* hexagonal lithium manganese scandium selenide LiMnScSe3 (space group P6322, #182), element: Mn: r2SCAN+U+V (U and V by linear response) largest moment of an atom by r2SCAN+U+V 4.56 μB
* tetragonal cesium potassium nickel fluoride Cs2KNiF6 (space group I4/mmm, #139), element: Ni: r2SCAN+U+V (U and V by linear response) largest moment of an atom by r2SCAN+U+V 0.92 μB
* AgNiF3 (space group Cmcm), element: Ni: r2SCAN+U+V (U and V by linear response) largest moment of an atom by r2SCAN+U+V 1.77 μB
* triclinic sodium chromium fluoride NaCr2F6 (space group P1, #1), element: Cr: r2SCAN+U+V (U and V by linear response) largest moment of an atom by r2SCAN+U+V 3.17 μB
* orthorhombic iron osmium arsenide Fe2OsAs6 (space group Pnnm, #58), element: Fe: r2SCAN+U+V (U and V by linear response) largest moment of an atom by r2SCAN+U+V 0.00 μB
* rhombohedral CrF3 (chromic fluoride) (space group R-3c, #167), element: Cr: r2SCAN+U+V (U and V by linear response) largest moment of an atom by r2SCAN+U+V 2.43 μB
* hexagonal rubidium vanadium chloride RbVCl3 (space group P63/mmc, #194), element: V: r2SCAN+U+V (U and V by linear response) largest moment of an atom by r2SCAN+U+V 2.52 μB
* monoclinic iron chromium bromide FeCrBr4 (space group Pc, #7), element: Cr: r2SCAN+U+V (U and V by linear response) largest moment of an atom by r2SCAN+U+V 3.67 μB
* Co2Ga2S5 (space group C2), element: Co: r2SCAN+U+V (U and V by linear response) largest moment of an atom by r2SCAN+U+V 2.57 μB
* alpha-manganese monotelluride, element: Mn: r2SCAN+U+V (U and V by linear response) largest moment of an atom by r2SCAN+U+V 4.62 μB
* tetragonal cesium silver mercury chloride Cs2AgHgCl6 (space group I4/mmm, #139), element: Ag: r2SCAN+U+V (U and V by linear response) largest moment of an atom by r2SCAN+U+V 0.27 μB
* tetragonal NaMn2AsS (space group P4mm, #99), element: Mn: r2SCAN+U+V (U and V by linear response) largest moment of an atom by r2SCAN+U+V 4.30 μB